According to r2SCAN+rVV10, one H2 molecule in amorphous SiBCN containing 8 atomic percent hydrogen (modeled as Si28B24N54C8H10) (energetically preferred site in one glass model, centered 2.53 Å from the nearest atom of the unperturbed network, closest approach H–H at 2.51 Å) (remark: not checked against measurements; the glass is a bond-switching model; for the intact gas, which may also react with the glass) has a solution energy (from the free gas, negative if bound) of -0.16 eV and a zero-point correction to the solution energy of 0.05 eV.
At the HSE06 on r2SCAN+rVV10 geometries level, Al_Hf at the 180° domain wall on (010) in polar orthorhombic HfO2 (space group Pca2_1) (with the tetragonal pattern reversed and the polar layers in register, which is locally Pbca, charge -1, defect at (0, 0, 0) of the non-polar parent's cell, one defect per 53 Å² of wall, wall moving with oxygen staying in its cation tetrahedron) (remark: not checked against measurements) shows a barrier for the same area of wall without the defect of 1.934 eV.
According to CCSD(T)//ωB97X-D3(BJ), loss of a neutral Au atom on electron ionization of gaseous Au(CO) to leave CO⁺ and 2 free electrons (remark: not checked against measurements) has a thermochemical threshold energy at 0 K of 14.54 eV.
At the PBEsol level, polar orthorhombic (Pca21) HfO2 with Al on 18.8% of the cation sites and compensating vacancies on 4.69% of the O sites (stress-free, one quasi-random Hf26Al6O61 cell) (remark: the polar phase is strongly distorted) shows a mean static permittivity (at fixed strain) of 26.9, a static permittivity along the long axis a (at fixed strain) of 19.9, a static permittivity along b (at fixed strain) of 26.0 and a static permittivity along the polar axis c (at fixed strain) of 34.9.
At the r2SCAN level, a Ga atom (bonded to 4 O; 3.36 Å from the defect) at interstitial H (charge -1; as H on metal; nearest metals Ga at 1.6 Å, Ga at 2.5 Å, In at 2.7 Å, Ga at 2.9 Å and Ga at 3.4 Å) in amorphous InGaZnO_x (In/Ga/Zn molar ratio 1/4/1) (remark: such values missed their lab check; a learned potential made the glass; usually not the lowest form at this charge) shows a quadrupole coupling C_Q of ⁷¹Ga of -14.5 MHz and a field-gradient asymmetry η of 0.58.
At the HISS + transition-state theory with a kT/h prefactor level, a Si DB backed by three N atoms near the interface of Si3N4 with the polar faces of Al0.25Ga0.75N (1.0 Å into the amorphous Si3N4 from interface 2, the N face, (000-1), of Al0.25Ga0.75N against Si3N4, total charge 0, reaction: Si• + H2 → Si-H + H) (remark: one path at one site in one model; not checked against measurements) shows a log10 of the zero-point-corrected forward rate per second (at 125 °C) of 7.5 and a log10 of the zero-point-corrected forward rate per second (at 400 °C) of 9.9.
According to r2SCAN+rVV10, Ti_2 cluster supported on a WSe2 monolayer (lowest-energy structure found, unreacted with the surface) (remark: this method missed its lab check) has a binding energy per atom against isolated adatoms (positive if bound) of 0.45 eV, an energy to detach one atom as an isolated adatom of 0.90 eV, an energy per atom relative to the bulk metal of 2.89 eV and a binding energy per atom against free atoms (positive if bound) of 1.99 eV.
According to ωB97M-V//r2SCAN+rVV10, OH adsorbed on hydroxylated monoclinic HfO2(-111), with 2.3 terminal OH, 2.3 bridging OH and 2.3 H2O per nm² (coverage 0.76 per nm², intact) (remark: not checked against measurements) has an adsorption energy (negative if bound) of -1.05 eV.
According to PBEsol, Mg-doped rutile TiO2 with 1 Mg replacing Ti and 1 O vacancy per 8 formula units (most stable configuration found, (101)-oriented film coherently strained on SnO2, P1 symmetry, axes of the ideal rutile cell, monodomain, 0 K, fixed strain) (remark: the same calculation in r2SCAN+rVV10 missed its lab check; for one orientation of the dopants; the cell is polar, so this may be a frozen ferroelectric's response; r2SCAN+rVV10 missed a lab check of how strain shifts anatase's soft mode; undoped rutile TiO2 comes out much too soft) has a polarization induced by 1 MV/cm (normal to the film, in the softer sense) of 9.58 μC/cm² and an energy density stored at 1 MV/cm (normal to the film, in the softer sense) of 4.83 J/cm³.
According to r2SCAN+rVV10, a C atom (bonded to H and 3 F) of intact adsorbed CHF3 on Al2O3 (amorphous, 7.2 surface F per nm²) (adsorbed at a surface density of 0.90 × 10¹⁴ per cm²) (remark: one small patch, and a learned potential made the glass; the surface is metastable, as it has a lower form) has a bond length C-H of 1.09 Å, a shortest bond length C-F of 1.31 Å, a longest bond length C-F of 1.45 Å and a height above the adsorbate-free surface's top heavy atom of 0.7 Å.
According to HSE06, a platinum dopant on a silicon site (PtSi) in 3C-silicon carbide [F-43m, #216] has a distance from the Pt atom to its nearest neighbour, C (charge +2) of 1.99 Å, a displacement of the Pt atom from the lattice site (charge +2) of 0.01 Å, a distance from the Pt atom to its nearest neighbour, C (charge +1) of 2.01 Å, a displacement of the Pt atom from the lattice site (charge +1) of 0.01 Å, a distance from the Pt atom to its nearest neighbour, C (charge 0) of 2.03 Å and a displacement of the Pt atom from the lattice site (charge 0) of 0.00 Å.
At the transition-state theory on rev-vdW-DF2//r2SCAN+rVV10 level, the reaction Ru(EtCp)2 → C14H17Ru* + H* (by C-H scission; Ru(EtCp)2 = bis(ethylcyclopentadienyl)ruthenium) at a full inhibitor layer of butanethiol (bound by BuSH → C4H9S* + ½ H2; 6.1 per nm²) on bare Co(0001) (1.47 nm² cell, gas at 10 Pa) (remark: not checked against measurements; a surface atom is drawn up, over an unknown barrier; from a constrained structure, not a true saddle; with estimated vibrations) shows a Arrhenius activation energy of the reaction from the adsorbed state (250 °C) of 5.05 eV, a log10 of the rate constant of the reaction from the adsorbed state in s⁻¹ (250 °C) of -35.6 and a log10 of the reaction probability per collision (250 °C) of -50.6.